Computed values

1. hexagonal AlCu (P-6m2), biaxially strained by +2.4% in the (0001) plane, cell otherwise fixed: SevenNet-l3i5 (machine-learned potential) (remark: without LO-TO splitting) highest zone-center phonon 275 cm-1